Computed values

formula & system & theory & remark & result \\
\hline
Si(100)-(2×1), with one Cl on each dimer atom & etch step (*Ge)2SiCl2 + HCl(g) → (*Ge)SiCl3 + *GeH (HCl breaking the Si-Ge back bond; once the site has reacted with 1 Cl2; Ge in place of three of the site's Si neighbours), 1.18 nm² cell & rev-vdW-DF2//r2SCAN+rVV10 & r2SCAN+rVV10 missed its lab check on barriers; a lower path may exist; includes the strain of a crowded layer & activation barrier (from the adsorbed state) 1.65 eV; transition-state energy (relative to the separated reactants) 1.50 eV; reverse barrier 1.56 eV; overall barrier (largest rise from any state to a later one) 1.65 eV \\
non-crystalline InGaZnO4 with 6.9 surface OH groups per square nanometer & reaction HfCl4 → HfCl3* + Cl*, A = 1.16 nm² per cell & r2SCAN+rVV10 & this method missed its lab check on barriers; a lower path may exist; an unconfirmed saddle; includes a rearrangement of the surface; one patch of a glass that a learned potential made; other bonds change too; the adsorbed molecule has a nearly broken bond; the slab has a lower form & activation barrier (from the adsorbed state) 1.49 eV \\
methylated amorphous SiO2 (a model of SiOCH), with 2.8 Si-CH3 and 1.4 OH per nm² & reaction O-H* + WCl5 → O-WCl4* + HCl, 1.45 nm² cell & optB88-vdW//r2SCAN+rVV10 & r2SCAN+rVV10 missed its lab check on barriers; one patch of a glass that a learned potential made; the slab may have a lower form & activation barrier (from the adsorbed state) 0.60 eV; transition-state energy (relative to the separated reactants) -0.36 eV \\
bare W(110) facet & reaction RuO4 → RuO3* + O* (dissociative adsorption), A = 1.13 nm² per surface cell & RPBE//r2SCAN+rVV10 & r2SCAN+rVV10 missed its lab check on barriers; a higher saddle may lie on the way; a lower path may exist; a structure isn't fully relaxed; its electronic state is in doubt; other bonds change too; the path was followed in a higher electronic state; the saddle covers only a later part of the step & activation barrier (from the start of the path) 3.16 eV \\
Cu (111), bare & reaction MoO2Cl2 → MoO2Cl* + Cl* at a full inhibitor layer of pyridine (bound by pyridine → C5H4N* + ½ H2; 4.7 per nm²), A = 1.48 nm² per cell & rev-vdW-DF2//r2SCAN+rVV10 & not checked against measurements; the adsorbed precursor is ionized, so this holds only at about one per cell; the inhibitors move aside, over an unknown barrier & activation barrier (from the adsorbed state) 1.81 eV \\
otherwise H-covered Si(001)-2×1 & reaction SiH3CH3(g) → SiH3* + CH3* (dissociative adsorption) at neighbouring atoms of two dimers in one row (bare Ge and bare Ge), 2.36 nm² cell & rev-vdW-DF2//r2SCAN+rVV10 & r2SCAN+rVV10 missed its lab check on barriers & activation barrier (from the adsorbed state) 1.19 eV; transition-state energy (relative to the separated reactants) 0.63 eV; reverse barrier 2.43 eV; overall barrier (largest rise from any state to a later one) 1.19 eV \\
β-Si3N4(0001) surface with 6.0 NH2 groups and 6.0 NH groups per nm² & etch step (*N)2SiF2 + MeOH(g) → (*N)SiF2(OCH3) + *NH (MeOH breaking the Si-N back bond; once the site has reacted with 1 HF; the site also has a dative bond to *NH2), simulation cell of 1.50 nm² & HSE06-D3(BJ)//r2SCAN+rVV10 with a ωB97M-V cluster correction & r2SCAN+rVV10 missed its lab check on barriers & activation barrier (from the adsorbed state) 1.94 eV; transition-state energy (relative to the separated reactants) 1.39 eV \\
hydroxylated m-ZrO2(-111), bridging OH coverage 4.5 nm⁻² & reaction RuCpEt(CO)2 → Ru(C5H5)Et(CO)* + CO (RuCpEt(CO)2 = dicarbonyl(cyclopentadienyl)(ethyl)ruthenium), A = 1.33 nm² per cell & ωB97M-V//r2SCAN+rVV10 & r2SCAN+rVV10 missed its lab check on barriers & activation barrier (from the adsorbed state) 1.82 eV; transition-state energy (relative to the separated reactants) 0.86 eV \\
amorphous HfO2 with 6.7 OH per nm² & reaction Hf(NEtMe)4 → HfC12H32N4(H)* (in which the surface's O-H bond parts, with what it took from the surface in brackets; Hf(NEtMe)4 = tetrakis(ethylmethylamido)hafnium) at a full inhibitor layer of acetylacetone (enol) (bound by Hacac + OH* → C5H7O2* + H2O; 3.3 per nm²), less one molecule per cell,, 1.19 nm² cell & ωB97M-V//r2SCAN+rVV10 & not checked against measurements; crowded by its periodic images; one patch of a glass that a learned potential made & activation barrier (from the adsorbed state) 1.15 eV \\
(0001)-oriented 4H-SiC whose topmost Si atoms each carry one OH & etch step (*C)3Si(OH) + HF(g) → (*C)3SiF + H2O(g) (HF replacing OH), simulation cell of 0.98 nm² & HSE06-D3(BJ)//r2SCAN+rVV10 & r2SCAN+rVV10 missed its lab check on barriers; on the hexagonally stacked one of this polytype's two terraces & activation barrier (from the adsorbed state) 1.68 eV; transition-state energy (relative to the separated reactants) 1.20 eV; reverse barrier (from the adsorbed products) 1.75 eV \\
hydroxyl-covered α-Al2O3(0001) surface bearing 15.3 bridging OH groups nm⁻² & reaction O-H* + SiH2Cl2 → O-SiH2Cl* + HCl (first ligand exchange), A = 1.37 nm² per surface cell & r2SCAN+rVV10 & this method missed its lab check on barriers & activation barrier (from the adsorbed state) 0.32 eV; transition-state energy (relative to the separated reactants) -0.24 eV; reverse barrier (from the adsorbed state) 0.27 eV; overall barrier (largest rise from any state to a later one, desorption included) 0.67 eV \\
amorphous TiO2 with 4.1 OH per nm² & reaction C5H13O3Si* + H* → C5H14O3Si at a full inhibitor layer of trimethoxy(propyl)silane (bound by Si(nPr)(OMe)3 + H* → SiC5H13O2* + CH4O; 2.0 per nm²), 1.46 nm² cell & ωB97M-V//r2SCAN+rVV10 & r2SCAN+rVV10 missed its lab check on layers' densities and losses; one patch of a glass that a learned potential made & activation barrier 0.96 eV; reaction energy (to the adsorbed products) 0.88 eV; reaction energy (to the separated products) 2.89 eV; desorption energy of the gaseous product 2.01 eV \\
amorphous Ta2O5 (4.7 OH/nm²) after dissociative adsorption of MoCl5 to MoCl4* and Cl* (one surface O transferred to Mo in the relaxed product) & reaction MoOCl4* + H2 → MoHCl4(OH)*, A = 1.27 nm² per cell & rev-vdW-DF2//r2SCAN+rVV10 & not checked against measurements; a higher saddle may lie on the way; one patch of a glass that a learned potential made; the precursor's own reaction is doubtful; the reference surface relaxed to a lower form; the slab has a lower form & activation barrier (from the adsorbed state) 1.86 eV; transition-state energy (relative to the separated reactants) 1.78 eV \\
amorphous Si2N2O with 1.7 NH2, 3.4 OH and 3.4 NH per nm² & reaction O-H* + MoOCl4 → O-MoOCl3* + HCl, 1.18 nm² cell & r2SCAN+rVV10 & this method missed its lab check on barriers; its edge-sharing tetrahedra may be unusually reactive; one patch of a glass that a learned potential made; the slab has a lower form & activation barrier (from the adsorbed state) 0.43 eV; transition-state energy (relative to the separated reactants) -0.71 eV \\
Ge(100)-(2×1), with one Cl on each dimer atom & etch step (*Ge)2GeCl2 + HCl(g) → (*Ge)GeCl3 + *GeH (HCl breaking the Ge-Ge back bond; once the site has reacted with 1 HCl), 1.28 nm² cell & r2SCAN+rVV10 & this method missed its lab check on barriers; includes the strain of a crowded layer & activation barrier (from the adsorbed state) 1.49 eV; transition-state energy (relative to the separated reactants) 1.30 eV; reverse barrier 1.49 eV; overall barrier (largest rise from any state to a later one) 1.49 eV \\
amorphous Hf2Si2O5N2 & reaction Si-O + H2O → Si-OH + H-O of one molecule with one Si-O bond, at one 1.7 Å bond picked as typical, with the attacked Si bonded to 3 O and 1 N, and the leaving O to 2 Si and 1 Hf at angles of 121° and 127° to the bond & r2SCAN+rVV10 & barely checked against measurements; a learned potential made the glass; other bonds change too; probably about 0.2 eV too low, to judge by coupled cluster on molecules; the search is unsure in glasses with a metal; includes the molecule's move from another atom, where it may react more easily & activation barrier (from the molecule's lowest state beside the bond) 2.03 eV \\
glassy La2Si2O7 & reaction Si-O + H2O → Si-OH + H-O of one molecule with one Si-O bond, mean of representative bonds, n = 3 & r2SCAN on r2SCAN+rVV10 geometries & barely checked against measurements; a learned potential made the glass; probably about 0.2 eV too low, to judge by coupled cluster on molecules; the search is unsure in glasses with a metal; at some sites the attacked bond doesn't fully break; a higher saddle may lie on the way; at some sites a higher saddle may lie on the way; at some sites it includes the molecule's move from another atom, where it may react more easily & activation barrier (from the molecule's lowest state beside the bond) 1.36 eV \\
otherwise clean Ge(001)-2×1 with one C atom as the first atom's dimer partner & reaction Cl* + H* → HCl(g) (recombinative desorption) at neighbouring atoms of two dimers in one row (Ge-Cl and Ge-H), A = 2.56 nm² per surface cell & r2SCAN+rVV10 & this method missed its lab check on barriers & activation barrier 1.67 eV; reverse barrier (from the adsorbed products) 0.15 eV \\
pristine (100) surface of TiN & reaction [C6H6N]* + Mo(NtBu)2(NMe2)2 → NMe2* + [C6H6N]Mo(NtBu)2(NMe2) (Mo(NtBu)2(NMe2)2 = bis(tert-butylimido)bis(dimethylamido)molybdenum) at a full inhibitor layer of aniline (bound by aniline → C6H6N* + ½ H2; 4.5 per nm²), A = 1.78 nm² per cell & rev-vdW-DF2//r2SCAN+rVV10 & not checked against measurements; from a constrained structure, not a true saddle; its electronic state is in doubt & activation barrier (from the adsorbed state) 6.22 eV \\